Computed values

the gas-phase dissociative electron attachment e⁻ + SbI2 → SbI + I⁻ by B2GP-PLYP-D3(BJ)//ωB97X-D3(BJ) (remark: not checked against measurements) → thermochemical threshold energy at 0 K -0.85 eV
an isolated pair of neutral Na and Zr atoms, lowest electronic state found, head-on collision, by centre-of-mass energy by scalar-relativistic r2SCAN (remark: not checked against measurements; r2SCAN's free Zr atom has a configuration that isn't the lowest in CCSD(T)) → distance of closest approach (at 1 eV) 2.164 Å, distance of closest approach (at 3 eV) 1.886 Å, distance of closest approach (at 10 eV) 1.558 Å, distance of closest approach (at 30 eV) 1.274 Å, distance of closest approach (at 100 eV) 0.949 Å